DFT results

Compound & Symmetry & Functional & Result \\
\hline
triclinic ZnCu3F8 & No. 1 & r2SCAN & conduction-band effective mass 2° off the bc-plane normal 12 m_0; electron effective mass at 8° from c* 26 m_0 \\
triclinic FeCl6 & No. 2 & r²SCAN+U+rVV10 & m_e* at 2° from [01−1] 1.1 m_0; effective mass of electrons at an angle of 2° to the crystallographic a axis 20 m_0 \\